DFT results

Within PBEsol with a finer k-mesh on r2SCAN+rVV10 geometries, a shorted capacitor of monoclinic (P21/c) ZrO2 (001) between Ir(110) electrodes (8 cation planes thick, clamped to the polar phase's lattice, twofold axis a along the polar phase's long axis, fcc Ir strained to fit the film, abrupt single-domain model) (remark: not checked against measurements) is found to have a ΔE vs. the same capacitor with a polar film of -41 meV per formula unit.